Calculated properties

## Ce1 O6 Rb2 Sb2 [C2/m, No. 12]
HSE results
calculated electronic band gap: 3.29 eV

## Ag1 Cu2 Li1 O2 [Ibam, No. 72]
r²SCAN results
r²SCAN bandgap excluding SOC: 1.19 eV